Simulation summary

At the r2SCAN+rVV10 level, trigonal ordered Rb0.5K0.5AuTe in P-3m1, trigonal shows an imaginary part of the interband dielectric function at 3 eV of 4.2 and an imaginary part of the interband dielectric function at 5 eV of 4.6.
According to r2SCAN meta-GGA, rhombohedral Zr2Zn16Al in R3m, rhombohedral has an imaginary part of the interband dielectric function at 0.5 eV of 47, an imaginary part of the interband dielectric function at 0.75 eV of 45, an imaginary part of the interband dielectric function at 1 eV of 31, an imaginary part of the interband dielectric function at 1.25 eV of 28, an imaginary part of the interband dielectric function at 1.5 eV of 29 and an imaginary part of the interband dielectric function at 2 eV of 29.
At the r2SCAN meta-GGA level, monoclinic Na2NbReO6 in P21/c, monoclinic shows an average partial charge on sodium by Bader partitioning of 0.90 e, an average partial charge on niobium by Bader partitioning of 2.77 e, an average partial charge on rhenium by Bader partitioning of 2.71 e and an average partial charge on oxygen by Bader partitioning of -1.21 e.
At the r2SCAN+rVV10 level, monoclinic ordered In0.5Ga0.5Br in P21/m, monoclinic shows an electron effective mass of 0.26 m_0.
According to r2SCAN+U, LiGdMnO3 in Cmcm has a total magnetic moment per atom of 0.33 Bohr magnetons per atom.
At the r2SCAN+U level, monoclinic Na2CeYO4 in P2/m, monoclinic shows a principal component of the electric field gradient at the yttrium site of 6.59 ×10²¹ V/m² and an Y-site field-gradient asymmetry parameter of 0.11.
At the r2SCAN meta-GGA level, tetragonal Hf2NbMn in P4/mmm, tetragonal shows a density of states at the Fermi level of 1.12 per eV per atom.
At the r2SCAN meta-GGA level, trigonal YCuSe2 in P3m1, trigonal shows a shortest Cu–Se bond length of 2.42 Å and a shortest Y–Se bond length of 2.80 Å.
At the r2SCAN meta-GGA level, rhombohedral Sc2RuGa3 in R-3m, rhombohedral shows a lightness (L*) of 75, an a* (CIELAB colour) of 0.00, a CIELAB b* of 2 and a metric chroma C*ab of 2.
According to r2SCAN meta-GGA, orthorhombic Ca6Au5Ga in Immm, orthorhombic has an electron occupation of the 5d subshell per gold atom of 9.8, an occupied Au 5d band centre relative to EF of -4.66 eV, an electron occupation of the 4s subshell per gallium atom of 1.7, an occupied Ga 4s band centre relative to EF of -5.78 eV, an electron occupation of the 4p subshell per gallium atom of 3.2 and an occupied Ga 4p band centre relative to EF of -1.30 eV.
At the r2SCAN with spin–orbit coupling level, BaCaBiBr in R-3m shows a valence-band spin-splitting energy of 0.00 meV, a VB spin-splitting coefficient α of 0.00 eV Å, a conduction-band spin splitting Δc of 0.00 meV and a spin-splitting parameter α of the conduction band of 0.00 eV Å.
At the r2SCAN meta-GGA level, Rh5IrPt2 in I4/mmm shows an optical reflectivity R at 450 nm of 76 %, an optical reflectivity R at 550 nm of 80 %, an optical reflectivity R at 633 nm of 81 % and an optical reflectivity R at 650 nm of 81 %.